According to r²SCAN, the rubidium thallium bromide RbTl4Br5 in C2/m, #12 has a mass density of 5.67 g/cc, an energy above the convex hull of competing phases of 5 meV atom⁻¹ and a cohesion energy of 2.75 eV atom⁻¹.
According to r²SCAN+U, Mn2MoO2(BO3) in Pbam, #55 has a heat of formation of -2.23 eV atom⁻¹.
As measured, LaCuOSe (P4/nmm) has a band gap of 2.8 eV (direct). According to r²SCANh, LaCuOSe in P4/nmm, #129 has a computed bandgap of 2.61 eV.
At the r²SCAN+rVV10 level, AlPNCl5 in P-1, #2 shows a heat of formation of -1.26 eV atom⁻¹.
According to G0W0 with the Bethe-Salpeter equation (from r²SCAN), Tl4TeO5 in P-1, #2 (remark: estimated for the indirect exciton, with the direct one at 2.62 eV) has a computed optical bandgap at the G0W0/BSE level of 2.51 eV.
According to r²SCAN+rVV10, KBiHf2O6 in R3 has a mean atomic volume of 13.9 A^3/atom.
At the HSE level, KH2SeI in Pmma, #51 shows a computed bandgap of 4.61 eV.
According to r²SCAN, URuSi in Pnma (no spin) has a heat of formation of -0.56 eV atom⁻¹.
According to HSE, BaMg2Ga2N4 in P4/m has a computed bandgap of 2.86 eV.
At the r²SCAN level, AcTaO4 in C2/c shows a bulk modulus B of 103 GPa.
At the r²SCAN+rVV10 level, the lithium titanium fluoride LiTiF5 in P4/n, #85 shows a bulk modulus B of 30 GPa.
According to r²SCAN, LaC9 in P6/mmm has a computed bandgap of 0.00 eV.